At the r²SCAN level, Mo₃TaHf₂ in Cmm2, #35 shows a density of 12.81 g/cm³, an average nearest-neighbor distance ⟨dNN⟩ of 2.676 Å, a unit-cell edge length a of 3.251 Å, a unit-cell parameter b of 4.861 Å, a c-axis lattice parameter of 13.55 Å and an avg. 1NN shell distance (Hf site) of 3.029 Å. At the r²SCAN level, Al₂Na₅ in R3̄m, #166 shows a density of 1.495 g/cm³, an average nearest-neighbor distance ⟨dNN⟩ of 3.001 Å, a unit-cell edge length a of 5.439 Å, a c-axis lattice parameter of 21.96 Å and an average nearest-neighbor distance at the 14-coordinate Al site of 3.468 Å. According to GGA-PBEsol, FeV₂ in Cmcm, #63 has a density of 7.417 g/cm³, an average nearest-neighbor distance ⟨dNN⟩ of 2.450 Å, a unit-cell edge length a of 2.858 Å, a unit-cell parameter b of 12.17 Å, a c-axis lattice parameter of 4.061 Å and an avg. 1NN shell distance (V site) of 2.630 Å. At the r²SCAN level, Pd₂CaGeSi in I4mm, #107 shows a density of 6.528 g/cm³, an average nearest-neighbor distance ⟨dNN⟩ of 2.588 Å, a unit-cell edge length a of 4.232 Å, a c-axis lattice parameter of 10.04 Å and an average nearest-neighbor distance at the 4-coordinate Pd site of 2.480 Å. According to GGA-PBEsol, Cd₄Mg₂SeSTe₄ in C2, #5 has a density of 5.615 g/cm³, an average nearest-neighbor distance ⟨dNN⟩ of 2.695 Å, a unit-cell edge length a of 21.41 Å, a unit-cell parameter b of 4.445 Å, a c-axis lattice parameter of 7.416 Å and a β angle of the conventional unit cell of 110.2 °. According to r²SCAN, CuW in P4/mmm, #123 has a density of 14.95 g/cm³, an average nearest-neighbor distance ⟨dNN⟩ of 2.633 Å, a unit-cell edge length a of 2.633 Å, a c-axis lattice parameter of 3.963 Å and an average nearest-neighbor distance at the 12-coordinate Cu site of 2.690 Å. At the GGA-PBEsol level, BiScRa₂O₆ in Fm3̄m, #225 shows a density of 8.877 g/cm³, an average nearest-neighbor distance ⟨dNN⟩ of 2.280 Å, a unit-cell edge length a of 8.435 Å and an average nearest-neighbor distance at the 6-coordinate Sc site of 2.103 Å. At the r²SCAN level, FeVNb in Imma, #74 shows a density of 8.044 g/cm³, an average nearest-neighbor distance ⟨dNN⟩ of 2.541 Å, a unit-cell edge length a of 4.897 Å, a unit-cell parameter b of 5.061 Å, a c-axis lattice parameter of 6.653 Å and an average nearest-neighbor distance at the 6-coordinate V site of 2.431 Å. At the HSE level, Zn₃HgSeTeS₂ in Pmm2, #25 shows a density of 5.734 g/cm³, an average nearest-neighbor distance ⟨dNN⟩ of 2.449 Å, a unit-cell edge length a of 4.067 Å, a unit-cell parameter b of 8.257 Å, a c-axis lattice parameter of 5.756 Å and a mean Te–neighbor distance (4 nearest neighbors) of 2.700 Å. According to r²SCAN, B4Al2PSb5 in P3m1 has a density of 5.042 g/cm³, an average nearest-neighbor distance ⟨dNN⟩ of 2.273 Å, a unit-cell edge length a of 3.805 Å, a c-axis lattice parameter of 19.36 Å and an average nearest-neighbor distance at the 4-coordinate B site of 2.297 Å. According to r²SCAN, AgPdLu₂ in P4/mmm, #123 has a density of 11.13 g/cm³, an average nearest-neighbor distance ⟨dNN⟩ of 2.990 Å, a unit-cell edge length a of 3.476 Å, a c-axis lattice parameter of 6.965 Å and an average nearest-neighbor distance at the 14-coordinate Lu site of 3.212 Å. Experiment gives BAsO4 (I-4) a density of 3.642 g/cm³. According to r²SCAN, BAsO₄ in F4̄3m, #216 has a density of 2.720 g/cm³, an average nearest-neighbor distance ⟨dNN⟩ of 1.484 Å, a unit-cell edge length a of 7.150 Å and an average nearest-neighbor distance at the 4-coordinate As site of 1.645 Å. As measured, SiSeS (phase not stated) has a density of 2.67 g/cm³ (orthorhombic, shock-synthesised, X-ray density). At the r²SCAN level, SiSeS in I2₁2₁2₁, #24 shows a density of 3.161 g/cm³, an average nearest-neighbor distance ⟨dNN⟩ of 2.190 Å, a unit-cell edge length a of 5.615 Å, a unit-cell parameter b of 5.821 Å, a c-axis lattice parameter of 8.945 Å and a mean S–neighbor distance (2 nearest neighbors) of 2.145 Å. At the r²SCAN level, IrMoSr in P4/nmm, #129 shows a density of 8.594 g/cm³, an average nearest-neighbor distance ⟨dNN⟩ of 2.797 Å, a unit-cell edge length a of 4.564 Å, a c-axis lattice parameter of 6.971 Å and an average nearest-neighbor distance at the 4-coordinate Mo site of 2.513 Å. At the r²SCAN level, RuIrW₂ in Cmmm, #65 shows a density of 18.53 g/cm³, an average nearest-neighbor distance ⟨dNN⟩ of 2.750 Å, a unit-cell edge length a of 5.541 Å, a unit-cell parameter b of 7.724 Å, a c-axis lattice parameter of 2.768 Å and an average nearest-neighbor distance at the 12-coordinate Ru site of 2.756 Å. At the r²SCAN level, In₂Ag₂TeS₃ in C2, #5 shows a density of 5.202 g/cm³, an average nearest-neighbor distance ⟨dNN⟩ of 2.545 Å, a unit-cell edge length a of 13.08 Å, a unit-cell parameter b of 5.978 Å, a c-axis lattice parameter of 6.116 Å and a β angle of the conventional unit cell of 116.7 °. According to r²SCAN, AuBa in R3̄m, #166 has a density of 6.681 g/cm³, an average nearest-neighbor distance ⟨dNN⟩ of 3.116 Å, a unit-cell edge length a of 4.877 Å, a c-axis lattice parameter of 24.21 Å and an average nearest-neighbor distance at the 3-coordinate Au site of 2.816 Å. According to GGA-PBEsol, Ni₂Sc₂GeSi in P6̄m2, #187 has a density of 5.739 g/cm³, an average nearest-neighbor distance ⟨dNN⟩ of 2.500 Å, a unit-cell edge length a of 4.062 Å, a c-axis lattice parameter of 6.238 Å and an average nearest-neighbor distance at the 12-coordinate Sc site of 2.816 Å. At the GGA-PBEsol level, AlIn₃N₄ in R3̄m, #166 shows a density of 7.750 g/cm³, an average nearest-neighbor distance ⟨dNN⟩ of 2.230 Å, a unit-cell edge length a of 3.178 Å, a c-axis lattice parameter of 31.41 Å and an average nearest-neighbor distance at the 6-coordinate In site of 2.296 Å. At the HSE level, In₂SrBa₂AsP₃ in Cm, #8 shows a density of 4.882 g/cm³, an average nearest-neighbor distance ⟨dNN⟩ of 2.790 Å, a unit-cell edge length a of 16.47 Å, a unit-cell parameter b of 4.267 Å, a c-axis lattice parameter of 7.780 Å and a β angle of the conventional unit cell of 109.0 °. At the r²SCAN level, MgCaSF₂ in P4mm, #99 shows a density of 2.778 g/cm³, an average nearest-neighbor distance ⟨dNN⟩ of 2.171 Å, a unit-cell edge length a of 3.790 Å, a c-axis lattice parameter of 5.593 Å and an average nearest-neighbor distance at the 8-coordinate Ca site of 2.679 Å. According to r²SCAN, ZrAg₂Cs₂S₄ in C222, #21 has a density of 4.376 g/cm³, an average nearest-neighbor distance ⟨dNN⟩ of 2.731 Å, a unit-cell edge length a of 6.163 Å, a unit-cell parameter b of 14.04 Å, a c-axis lattice parameter of 6.148 Å and a mean Cs–neighbor distance (18 nearest neighbors) of 4.009 Å. At the r²SCAN level, Na2TiCrTe4 in P2/m shows a density of 5.058 g/cm³, an average nearest-neighbor distance ⟨dNN⟩ of 2.908 Å, a unit-cell edge length a of 7.128 Å, a unit-cell parameter b of 4.093 Å, a c-axis lattice parameter of 7.753 Å and a β angle of the conventional unit cell of 107.8 °. According to r²SCAN, ZnIrBa₂O₆ in Fm3̄m, #225 (+2% biaxial strain in the (001) plane) (remark: not the ground state) has a density of 7.723 g/cm³, an average nearest-neighbor distance ⟨dNN⟩ of 2.136 Å, a distance from oxygen to the closest atom in its first coordination shell of 1.938 Å, a first-shell O bond distance (max.) of 2.180 Å and a relative change in the (001) interplanar spacing of -2.123 %.